Calculated properties

GGA-PBEsol gives GdZnSi (P-6m2) a ΔEf of -0.68 eV atom⁻¹. r2SCAN meta-GGA gives Pt6Mn5Fe (C2/m) (remark: not the ground state) a ΔEf of -0.48 eV atom⁻¹. SevenNet-l3i5 (machine-learned potential) gives yttrium phosphide (Y5P) (R-3m) a ΔEf of -0.51 eV atom⁻¹. HSE06 hybrid DFT predicts that intermetallic Hf4TiMo (Amm2) (remark: doubtful: it includes the strain energy of another functional's geometry) has a ΔEf of 0.06 eV atom⁻¹. GGA-PBEsol gives SnZn3S2Se2 (Cmm2) a ΔEf of -0.53 eV atom⁻¹. GGA-PBEsol predicts that HgZn3S3Te (R3m) has a ΔEf of -0.50 eV atom⁻¹. HSE06 hybrid DFT gives tungsten ruthenium silicide (WRu6Si5) (Cmmm) a ΔEf of -0.56 eV atom⁻¹. DFT-LDA gives intermetallic BaCaHg2Bi4 (Imma) (remark: doubtful: it includes the strain energy of another functional's geometry) a ΔEf of -0.62 eV atom⁻¹. DFT-LDA predicts that Rb2NaCoH6 (P-3m1) has a ΔEf of -0.36 eV atom⁻¹. r2SCAN meta-GGA gives intermetallic CuAg (P21/m) a ΔEf of 0.13 eV atom⁻¹. r²SCAN+rVV10 predicts that MoGe3S4Se4 (P3m1) has a ΔEf of -0.32 eV atom⁻¹. MACE-MPA-0 (machine-learned potential) predicts that Ga2Al4AsSb5 (Pmm2) has a ΔEf of -0.20 eV atom⁻¹. GGA-PBEsol gives Y2S2Te (I4/mmm) a ΔEf of -1.64 eV atom⁻¹. N12 predicts that In2O (Imma) (remark: doubtful: it includes the strain energy of another functional's geometry) has a ΔEf of -0.44 eV atom⁻¹. r2SCAN meta-GGA predicts that LiTiRhSn (F-43m) has a ΔEf of -0.72 eV atom⁻¹. RPA@r²SCAN gives InAlPBi (P3m1) a ΔEf of -0.12 eV atom⁻¹. GGA-PBEsol gives tantalum iridium germanide (TaIrGe) (P-42m) a ΔEf of -0.36 eV atom⁻¹. r2SCAN meta-GGA predicts that RhPd3 (Pmmn) (remark: doubtful) has a ΔEf of 0.07 eV atom⁻¹. HSE06 hybrid DFT gives zinc sulfide (ZnS) (Cmcm) (remark: doubtful: it includes the strain energy of another functional's geometry) a ΔEf of -0.59 eV atom⁻¹. In experiments on ZnS (β, F-43m), the formation enthalpy is -1.05 eV/atom. r2SCAN meta-GGA gives BaMgBiF (P4/nmm) a ΔEf of -2.11 eV atom⁻¹. PET-OMat-S (machine-learned potential) gives intermetallic NdCuIn3 (I4mm) a ΔEf of -0.33 eV atom⁻¹. BEEF-vdW gives La4Pb2O (I4/mmm) (remark: doubtful: it includes the strain energy of another functional's geometry) a ΔEf of -1.19 eV atom⁻¹. r²SCAN+rVV10 gives MgZnO2 (Pna21) (remark: doubtful: it includes the strain energy of another functional's geometry) a ΔEf of -2.33 eV atom⁻¹. HSE06 hybrid DFT predicts that Mn4AgC2As (P-6m2) (remark: doubtful) has a ΔEf of 0.26 eV atom⁻¹.